r2SCAN on HSE06 geometries gives the boron-sulfur pair (B<sub>Si</sub>–S<sub>Si</sub>) in Si-I (charge 0, spin 1/2, about C3v symmetry, nucleus: Si with 4 Si at 2.35 to 2.36 Å, 3.41 Å from the atom with the most spin, mean of 3 alike) (remark: probably depends on the cell's size; the isotropic part lacks core polarization) an isotropic ²⁹Si hyperfine coupling a of -33.6 MHz and an axial ²⁹Si hyperfine coupling b (A∥ = a + 2b) of -1.77 MHz.
PBEsol on HSE06 geometries gives a vacant nitrogen site in β-Si<sub>3</sub>N<sub>4</sub> (P6<sub>3</sub>/m) (charge +2, spin 1/2, on the N site with 3 Si at a mean 1.73 Å, about Cs symmetry, nucleus: Si with 4 N at 1.72 to 1.76 Å, 2.96 Å from the atom with the most spin, mean of 4 alike) (remark: this charge is never the stable one; the isotropic part lacks core polarization) an isotropic ²⁹Si hyperfine coupling a of -6.27 MHz and an axial ²⁹Si hyperfine coupling b (A∥ = a + 2b) of -0.32 MHz.
r2SCAN on HSE06 geometries predicts that a phosphorus substitutional on silicon in quartz (SiO<sub>2</sub>) (P3<sub>2</sub>21) (charge 0, spin 1/2, about C2 symmetry, nucleus: Si with 4 O at 1.61 to 1.62 Å, 3.02 Å from the atom with the most spin, mean of 2 alike) (remark: this charge is never the stable one; the isotropic part lacks core polarization) has an isotropic ²⁹Si hyperfine coupling a of 3.32 MHz and an axial ²⁹Si hyperfine coupling b (A∥ = a + 2b) of -1.06 MHz.
r2SCAN on HSE06 geometries gives a manganese substitutional on silicon in 4H-SiC (4H polytype, charge -1, spin 2, on the quasi-cubic site of Si, about Cs symmetry, nucleus: Si with 4 C at 1.83 to 1.90 Å, 3.09 Å from the atom with the most spin, mean of 2 alike, the higher in isotropic coupling's size of 2 such) (remark: the isotropic part lacks core polarization) an isotropic ²⁹Si hyperfine coupling a of -9.45 MHz and an axial ²⁹Si hyperfine coupling b (A∥ = a + 2b) of -0.62 MHz.